Computed values

According to rVV10, a freestanding sheet of boron monoarsenide (BAs) in Fmm2 (4-layer stack) has an E_vac − E_VBM of 4.7 eV.
According to r2SCAN, a (001)-oriented surface of germanium (Ge) in P43212 (9.0-Å-thick slab passivated with hydrogen) has an EA of 3.7 eV.
At the PBEsol level, MgLiNiIn in I-4m2 shows a calculated electronic band gap of 0.0 eV.
At the PBEsol level, the ZrTi2N3(110) surface in I4/mmm (thickness t = 6.5 Å) shows a density of states N(E) averaged over approximately E_F ± 0.2 eV of 0.390 states/eV per atom.
At the HSE06 level, a (111)-oriented surface of vacancy-ordered double perovskite rubidium hexabromostannate(IV) in Fm-3m (thickness t = 12.7 Å) shows an E_vac − E_VBM of 7.3 eV.
At the LDA (VWN) level, the (001) surface of Cu2As in P4/nmm (11.9 Å film) shows a density of states N(E) averaged over approximately E_F ± 0.2 eV of 0.423 states/eV per atom.
At the PBEsol level, the tetragonal hafnium(IV) oxide(100) surface (thickness t = 7.1 Å) shows a nearest-neighbor distance averaged over all atoms of 2.007 angstrom, a film thickness measured between the outermost atomic centers of 5.653 angstrom and a minimum interatomic distance of 1.990 angstrom.
At the PBEsol level, In5GaAl2P8 in Fmm2 shows an electron band mass of 0.11 m_e.
At the LDA level, a (111)-oriented surface of plumbous fluoride (PbF2) in Fm-3m (thickness t = 13.8 Å) shows an E_vac − E_VBM of 7.1 eV.
At the r2SCAN level, YTaBr7Cl in P1 (remark: doubtful: it includes the strain energy of another functional's geometry) shows a ΔH_mix relative to YTaCl8 (P2) and YTaBr8 (P2) of -0.575 meV per atom.
At the PBEsol level, the GaAlAsP(010) surface in Cm (thickness t = 11.8 Å) shows a calculated electronic band gap of 1.0 eV.
According to LDA, a (010)-oriented surface of hafnium zirconate (HfZrO4) in Pmmn (thickness t = 5.3 Å) has an E_vac − E_VBM of 4.9 eV.